Calculated properties

We ran DFT (r2SCAN) on TiTaC in C2/m (remark: metallic, and in good metals electrons carry most of the heat) and found that its bulk over shear modulus is 1.70, its longitudinal sound speed is 6.12 km/s, its transverse sound speed is 3.51 km/s, its mean sound speed is 3.90 km/s, its Debye temperature is 489 K and its minimum lattice thermal conductivity is 1.3 W/(m K).

We ran DFT (r2SCAN) on Ca₂ZnSi in P2₁/m, monoclinic (remark: metallic, and in good metals electrons carry most of the heat) and found that its bulk over shear modulus is 1.35, its longitudinal sound speed is 5.52 km/s, its transverse sound speed is 3.37 km/s, its mean sound speed is 3.72 km/s, its Debye temperature is 380 K and its minimum lattice thermal conductivity is 0.80 W/(m K).

We ran DFT (r2SCAN) on Ti₄MnRh₃ in P4/mmm, tetragonal (remark: metallic, and in good metals electrons carry most of the heat) and found that its bulk over shear modulus is 3.24, its longitudinal sound speed is 5.99 km/s, its transverse sound speed is 2.80 km/s, its mean sound speed is 3.15 km/s, its Debye temperature is 387 K and its minimum lattice thermal conductivity is 1.1 W/(m K).

When NiAsO₂ in R-3m, rhombohedral is calculated with r²SCAN+U (remark: metallic, and in good metals electrons carry most of the heat), the bulk over shear modulus is 2.17, the longitudinal sound speed is 6.29 km/s, the transverse sound speed is 3.36 km/s, the mean sound speed is 3.75 km/s, the Debye temperature is 496 K and the minimum lattice thermal conductivity is 1.4 W/(m K).

When La₂Rh₃IrGa₄ in P-4m2, tetragonal is calculated with DFT (r2SCAN) (remark: metallic, and in good metals electrons carry most of the heat), the bulk over shear modulus is 2.27, the longitudinal sound speed is 4.40 km/s, the transverse sound speed is 2.32 km/s, the mean sound speed is 2.60 km/s, the Debye temperature is 291 K and the minimum lattice thermal conductivity is 0.71 W/(m K).

We ran DFT (r2SCAN) on La₃RhIn₃Ge₂ in P-62m, hexagonal (remark: metallic, and in good metals electrons carry most of the heat) and found that its bulk over shear modulus is 1.58, its longitudinal sound speed is 4.25 km/s, its transverse sound speed is 2.49 km/s, its mean sound speed is 2.76 km/s, its Debye temperature is 283 K and its minimum lattice thermal conductivity is 0.61 W/(m K).

When Cu₂ZnGeSe₂S₂ in Fmm2, orthorhombic is calculated with DFT (r2SCAN), the bulk over shear modulus is 2.25, the longitudinal sound speed is 4.87 km/s, the transverse sound speed is 2.57 km/s, the mean sound speed is 2.87 km/s, the Debye temperature is 315 K and the minimum lattice thermal conductivity is 0.75 W/(m K).

When La₄PS₃ in I4/mmm, tetragonal is calculated with r²SCAN+rVV10 (remark: metallic, and in good metals electrons carry most of the heat), the bulk over shear modulus is 1.83, the longitudinal sound speed is 5.19 km/s, the transverse sound speed is 2.92 km/s, the mean sound speed is 3.25 km/s, the Debye temperature is 327 K and the minimum lattice thermal conductivity is 0.70 W/(m K).

We ran DFT (r2SCAN) on SrPt₃O₄ in Pm-3n, cubic (remark: metallic, and in good metals electrons carry most of the heat) and found that its bulk over shear modulus is 2.82, its longitudinal sound speed is 4.92 km/s, its transverse sound speed is 2.41 km/s, its mean sound speed is 2.71 km/s, its Debye temperature is 346 K and its minimum lattice thermal conductivity is 1.0 W/(m K).

We ran r²SCAN+rVV10 on Zn₅In₂Te₈ in I-4m2, tetragonal and found that its bulk over shear modulus is 1.97, its longitudinal sound speed is 3.49 km/s, its transverse sound speed is 1.92 km/s, its mean sound speed is 2.14 km/s, its Debye temperature is 204 K and its minimum lattice thermal conductivity is 0.42 W/(m K).

We ran DFT (r2SCAN) on YNiPd in Imma, orthorhombic (remark: metallic, and in good metals electrons carry most of the heat) and found that its bulk over shear modulus is 2.83, its longitudinal sound speed is 4.79 km/s, its transverse sound speed is 2.35 km/s, its mean sound speed is 2.64 km/s, its Debye temperature is 306 K and its minimum lattice thermal conductivity is 0.80 W/(m K).

When NH₄Zn(HPO₄)(H₂PO₄) in P2₁/c, monoclinic is calculated with r²SCAN+rVV10, the bulk over shear modulus is 1.97, the longitudinal sound speed is 4.55 km/s, the transverse sound speed is 2.50 km/s, the mean sound speed is 2.79 km/s, the Debye temperature is 391 K and the minimum lattice thermal conductivity is 1.2 W/(m K).